rhombohedral CoIn₂NiSb₂ (R3m) (-0.5% biaxial strain in the (10-10) plane) was studied in DFT-LDA, where its density of states within about 0.2 eV of the Fermi level equals 0.390 states/eV per atom.
Within HSE12, trigonal CCrHf (P3m1) is found to have a density of states within about 0.2 eV of the Fermi level of 0.246 states/eV per atom, a spin polarisation near the Fermi level of -68.88 % and a largest spin moment on one atom of 2.603 μB.
tetragonal NbRu₆Ti (P4/mmm) was studied in DFT-LDA, where its density of states within about 0.2 eV of the Fermi level equals 1.208 states/eV per atom.
PtTe (R-3m) (+2.4% uniaxial strain along [1-100], other dimensions held) was studied in r2SCAN+rVV10, where its density of states within about 0.2 eV of the Fermi level equals 0.444 states/eV per atom and its mean Fermi velocity equals 8.138 10⁵ m/s.
cubic Ba₂HfO₆Ta (Fm3̄m) was studied in rMS-RPBEl, where its density of states within about 0.2 eV of the Fermi level equals 0.204 states/eV per atom.
PtAu3 (P4/mmm) was studied in DFT-LDA, where its density of states within about 0.2 eV of the Fermi level equals 0.417 states/eV per atom and its mean Fermi velocity equals 7.923 10⁵ m/s.
rhombohedral Cu₃Mg₂Zn (R3̄m) was studied in LAK, where its density of states within about 0.2 eV of the Fermi level equals 0.379 states/eV per atom.
tetragonal NiTi₂W (P4/mmm) was studied in HSEsol, where its density of states within about 0.2 eV of the Fermi level equals 0.618 states/eV per atom and its mean Fermi velocity equals 4.726 10⁵ m/s.
orthorhombic CuGa₂SnSr (Imm2) was studied in HISS, where its density of states within about 0.2 eV of the Fermi level equals 0.299 states/eV per atom.
orthorhombic Al₄InLa₂Zn₃ (Amm2) was studied in GGA-PBEsol, where its density of states within about 0.2 eV of the Fermi level equals 0.257 states/eV per atom, its shear modulus (Hill average) equals 41.68 GPa, its Young's modulus (Hill average) equals 106.0 GPa, its Poisson's ratio (Hill average) equals 0.272, its longitudinal speed of sound in a polycrystal equals 4.825 km/s and its transverse speed of sound in a polycrystal equals 2.702 km/s.
tetragonal AgCuZr (I4mm) (on the lattice of ZrPdAg) was studied in mBEEF, where its density of states within about 0.2 eV of the Fermi level equals 0.506 states/eV per atom and its mean Fermi velocity equals 2.279 10⁵ m/s.
tetragonal AsNbSc (P4/nmm) was studied in r²SCAN, where its density of states within about 0.2 eV of the Fermi level equals 0.531 states/eV per atom, its Drude plasma energy (mean over directions) equals 3.823 eV, its Drude plasma energy (in the basal plane) equals 4.291 eV, its Drude plasma energy (along c) equals 2.648 eV, its resistivity times mean free path, ρλ (mean over directions) equals 17.15 10⁻¹⁶ Ω m² and its resistivity times mean free path, ρλ (in the basal plane) equals 14.13 10⁻¹⁶ Ω m².
Within r2SCAN+SOC, tetragonal Ge₂PdSrZn (I4̄m2) is found to have a density of states within about 0.2 eV of the Fermi level of 0.318 states/eV per atom.
Within r²SCAN, orthorhombic IrPtW₂ (Cmmm) is found to have a density of states within about 0.2 eV of the Fermi level of 0.542 states/eV per atom, a mean Fermi velocity of 5.120 10⁵ m/s, a Drude plasma energy (mean over directions) of 6.207 eV, a resistivity times mean free path, ρλ (mean over directions) of 9.091 10⁻¹⁶ Ω m² and an energy relative to the Pmm2 structure of 52.08 meV/atom.
tetragonal NbRu₄Ti₂W (P4/mmm) was studied in HSEsol+SOC, where its density of states within about 0.2 eV of the Fermi level equals 0.817 states/eV per atom.
CrZnAl2 (I-4m2) (on the lattice of WZnAl2) was studied in GGA-PBEsol, where its density of states within about 0.2 eV of the Fermi level equals 0.320 states/eV per atom, its mean Fermi velocity equals 1.569 10⁵ m/s and its largest spin moment on one atom equals 0.000 μB.
tetragonal Ga₃LaNi (I4mm) was studied in AM05, where its density of states within about 0.2 eV of the Fermi level equals 0.496 states/eV per atom.
Within r2SCAN+rVV10, cubic Ni₄PtZr (F4̄3m) (at 2.5 GPa) is found to have a density of states within about 0.2 eV of the Fermi level of 0.932 states/eV per atom.
Within HSE, YPd2Al (P63/mmc) (+1.12% shear strain between [11-20] and [1-100]) is found to have a density of states within about 0.2 eV of the Fermi level of 0.461 states/eV per atom, an energy relative to the unstrained cell of 0.064 meV/atom and a shear stress of 0.198 GPa.
hexagonal CGa₂ (P6₃/mmc) was studied in WC, where its density of states within about 0.2 eV of the Fermi level equals 0.100 states/eV per atom.
Within WC, tetragonal NiRh₂Zn₃ (P4/mmm) (on the lattice of NiAu2Zn3) is found to have a density of states within about 0.2 eV of the Fermi level of 0.609 states/eV per atom.
Within GGA-PBEsol, RhZn (Pm-3m) is found to have a density of states within about 0.2 eV of the Fermi level of 0.779 states/eV per atom, a mean Fermi velocity of 4.729 10⁵ m/s, a Drude plasma energy (mean over directions) of 7.138 eV and a resistivity times mean free path, ρλ (mean over directions) of 7.280 10⁻¹⁶ Ω m².
tetragonal C₃Ti₂W₂ (I4/mmm) was studied in MS-B86bl, where its density of states within about 0.2 eV of the Fermi level equals 0.483 states/eV per atom.
Within r2SCAN+SOC, La4GaPS2 (P2/m) is found to have a density of states within about 0.2 eV of the Fermi level of 0.343 states/eV per atom.
Within r2SCAN+rVV10, tetragonal Ag₃Cu (I4/mmm) (on the lattice of Pd3Cu) is found to have a density of states within about 0.2 eV of the Fermi level of 0.245 states/eV per atom and a mean Fermi velocity of 13.66 10⁵ m/s.
trigonal AlC₂N₂Zr₃ (P3m1) (on the lattice of Nb3AlC2N2) was studied in HSE, where its density of states within about 0.2 eV of the Fermi level equals 0.403 states/eV per atom.
hexagonal PTa (P6̄2m) was studied in r2SCAN+D3(BJ), where its density of states within about 0.2 eV of the Fermi level equals 0.377 states/eV per atom.
rhombohedral CaPd₂Sb (R3̄m) was studied in r²SCAN, where its density of states within about 0.2 eV of the Fermi level equals 0.428 states/eV per atom, its mean Fermi velocity equals 6.377 10⁵ m/s, its Drude plasma energy (mean over directions) equals 5.184 eV, its Drude plasma energy (in the basal plane) equals 6.039 eV, its resistivity times mean free path, ρλ (mean over directions) equals 14.19 10⁻¹⁶ Ω m² and its resistivity times mean free path, ρλ (in the basal plane) equals 11.12 10⁻¹⁶ Ω m².
monoclinic AuMgZn (Pm) was studied in r²SCAN, where its density of states within about 0.2 eV of the Fermi level equals 0.299 states/eV per atom.
monoclinic HfNbSi₄W₂ (Pm) was studied in r²SCAN, where its density of states within about 0.2 eV of the Fermi level equals 0.374 states/eV per atom.
monoclinic ordered SrNiRuSi₁.₅Ge₀.₅ (C2) (+0.75% biaxial strain in the (001) plane) was studied in GGA-PBEsol, where its density of states within about 0.2 eV of the Fermi level equals 0.398 states/eV per atom, its energy relative to the unstrained cell equals 1.223 meV/atom and its mean in-plane stress, positive in tension equals 1.471 GPa.
Within HSE12s, orthorhombic B₂FeMn₃ (Fmm2) (+2% biaxial strain in the (001) plane) is found to have a density of states within about 0.2 eV of the Fermi level of 0.292 states/eV per atom, an energy relative to the unstrained cell of 14.48 meV/atom and a mean in-plane stress, positive in tension of 13.33 GPa.